- monoclinic Cu5ZnGe (C2/c): r²SCAN heat of formation 0.01 eV/atom
- Ba3O2 (I41md): r2SCAN+rVV10 cell volume per atom 36.4 Å³/atom
- trigonal SrMgAu2Ge2 (P-3m1): r²SCAN imaginary part of the dielectric constant due to interband transitions at 3 eV 14, imaginary part of the dielectric constant due to interband transitions at 5 eV 5.7
- monoclinic ordered La2Sn0.5Ge0.5Te (P2/m): r2SCAN+rVV10 (ρλ)_max (worst transport axis) 191 ×10⁻¹⁶ Ω m²
- MgZr2Rh5B2 (P4/mbm): r²SCAN bare Drude plasma energy 3.41 eV, lowest principal unscreened plasma frequency 0.99 eV, energy of the lowest plasmon mode 13.50 eV, plasmonic FOM (−Re ε/Im ε) at 633 nm 0.00, total solar absorptance of an opaque surface 44 %, visible light transmittance of a 10 nm film 25 %
- La2Rh8As (Amm2): r²SCAN heat of formation -0.54 eV/atom
- monoclinic InZr2Te4 (P2/m): r2SCAN+rVV10 (remark: metallic, and in good metals electrons carry most of the heat) B/G 1.53, longitudinal acoustic velocity 3.04 km/s, transverse wave speed c_T 1.79 km/s, mean sound velocity v_m 1.99 km/s, Debye temperature θ_D 184 K, minimum lattice thermal conductivity 0.36 W/m-K
- tetragonal MnNiRh2 (I-4m2): r²SCAN mean Mn Bader volume 9.9 Å³, mean Ni Bader volume 11.3 Å³, mean Rh Bader volume 15.3 Å³
- AgC3O4N (Pbca): r2SCAN shifted to the HSE06 gap theoretical onset energy in excess of the band gap E_g 0.12 eV, energy at which direct absorption first reaches 10 per micrometre 3.07 eV, direct contribution to the absorption coefficient at 589 nm 0.00 per μm, ideal solar cell efficiency η (thickness L = 0.5 μm, direct absorption) 10.8 %
- orthorhombic CsTl2CaCl5 (Immm): r2SCAN+rVV10 mean atoms-in-molecules (AIM) charge on Cs 0.89 e, mean atoms-in-molecules (AIM) charge on Tl 0.75 e, mean atoms-in-molecules (AIM) charge on Ca 1.57 e, mean atoms-in-molecules (AIM) charge on Cl -0.79 e
- Ca3PtZn (P21/c): r²SCAN mean atoms-in-molecules (AIM) charge on Ca 1.27 e, mean atoms-in-molecules (AIM) charge on Pt -2.48 e, mean atoms-in-molecules (AIM) charge on Zn -1.32 e
- NiPdO3 (R-3): r2SCAN+U elastic stiffness constant C15 -16.8 GPa